Crystal  Space group  System  Method  Isotropic principal value of the elastic dipole (positive if it expands the crystal) (charge +1, Fermi level at the valence band top) [eV]
diamond cubic Si  Fd-3m  Rh_Si center, lowest-energy configuration for each charge state  DFT-r2SCAN  -1.9